Q: What does DFT-r2SCAN give for a Pd_Au center (6-fold site) in Ca2Au9Sn (space group C2/m) (site fraction 1/27)?
A: The substitution energy E_sub is -0.35 eV.

Q: What does DFT (LDA) give for As substituting for Sb (site 4 of 5) in Ga3Al3PSb5 (space group Pmm2) (1 in 10) (remark: doubtful: it includes the strain energy of another functional's geometry)?
A: The substitution energy E_sub is -0.45 eV.

Q: What does DFT-r2SCAN give for an Ir_Cu center in stannite copper zinc tin selenide (site fraction 1/8) (remark: doubtful)?
A: The substitution energy E_sub is 2.52 eV.

Task: estimate the r²SCAN+rVV10 result for As substituting for Zn in stannite Cu2ZnSiTe4 (space group I-42m) (1 in 4).
Answer: substitution energy E_sub 2.47 eV

Q: What does DFT-r2SCAN give for a Ta_Sn center in distrontium stannate (space group P4_2/ncm) (site fraction 1/4)?
A: The substitution energy E_sub is -2.53 eV.

Task: estimate the DFT-r2SCAN result for Cu substituting for Pd (site 3 of 3) in Sr2Pd4Ge3Si (space group P-4m2) (1 in 16).
Answer: substitution energy E_sub 0.88 eV

Task: estimate the DFT-r2SCAN result for a Zn_Ag center (site 1 of 2) in Ba2Ag (space group P31m) (site fraction 1/9).
Answer: substitution energy E_sub 0.14 eV

Task: estimate the DFT-r2SCAN result for Si substituting for Sb (site 1 of 3) in In2Al2PSb3 (space group Pm) (1 in 12) (remark: doubtful).
Answer: substitution energy E_sub 0.80 eV

Q: What does DFT-PBEsol give for a La_Sr center in SrPtPd2As (space group C2/m) (site fraction 1/6)?
A: The substitution energy E_sub is -1.01 eV.

Q: What does DFT-r2SCAN give for Zr substituting for Ti in K2CdTiO4 (space group I-4) (1 in 4)?
A: The substitution energy E_sub is 0.02 eV.

Q: What does optB88-vdW give for a Cd_Mg center in Ba2MgAu3Zn4 (space group P-4m2) (site fraction 1/4) (remark: doubtful: it includes the strain energy of another functional's geometry)?
A: The substitution energy E_sub is 0.06 eV.

Q: What does DFT-HSE06 give for a Ga_Mo center in tetragonal strontium molybdate(VI) (site fraction 1/4) (remark: doubtful: it includes the strain energy of another functional's geometry)?
A: The substitution energy E_sub is 8.50 eV.

Task: estimate the DFT-r2SCAN result for a Na_Rb center (site 1 of 3) in ordered Rb1.5K0.5AuSb (space group Pm) (site fraction 1/12).
Answer: substitution energy E_sub 0.40 eV

Task: estimate the DFT-PBEsol result for a Zr_Ca center in CaFeCoC2 (space group I-4m2) (site fraction 1/5).
Answer: substitution energy E_sub 0.42 eV

Task: estimate the OFR2 result for a Pb_In center in Y3Ru2In (space group P4/mmm) (site fraction 1/4) (remark: doubtful: it includes the strain energy of another functional's geometry).
Answer: substitution energy E_sub 0.07 eV

Q: What does DFT-r2SCAN give for a Ta_Y center in MgYAg6 (space group C2/m) (site fraction 1/4)?
A: The substitution energy E_sub is 2.62 eV.

Q: What does DFT-r2SCAN give for a S_O center in BaAuO2 (space group P6_3/mmc) (site fraction 1/16)?
A: The substitution energy E_sub is 1.36 eV.

Task: estimate the DFT-PBEsol result for La substituting for Y (4-fold site) in Y3Si2 (space group P4/mbm) (1 in 18).
Answer: substitution energy E_sub 0.69 eV

Task: estimate the BEEF-vdW result for As substituting for Co in V3Co (space group Pm-3n) (1 in 8).
Answer: substitution energy E_sub -0.60 eV

Task: estimate the MACE-MPA-0 (machine-learned potential) result for an Al_Ge center in GaGe2Bi (space group I-42d) (site fraction 1/16).
Answer: substitution energy E_sub 0.20 eV

Q: What does r²SCAN+SOC give for an Ag_Al center (11-fold site) in Cu2Al3 (space group P-3m1) (site fraction 1/18) (remark: doubtful: it includes the strain energy of another functional's geometry)?
A: The substitution energy E_sub is -0.06 eV.

Q: What does r²SCAN+D4 give for a Hg_Ga center in CaGa2As2 (space group P6_3/mmc) (site fraction 1/28) (remark: doubtful)?
A: The substitution energy E_sub is 0.73 eV.

Task: estimate the AM05 result for K substituting for Sr in SrAu4Sn (space group F-43m) (1 in 4) (remark: doubtful: it includes the strain energy of another functional's geometry).
Answer: substitution energy E_sub 2.00 eV

Task: estimate the optB88-vdW result for Zr substituting for Ta in ScSiGeTaO8 (space group I-4m2) (1 in 4) (remark: doubtful: it includes the strain energy of another functional's geometry).
Answer: substitution energy E_sub 0.22 eV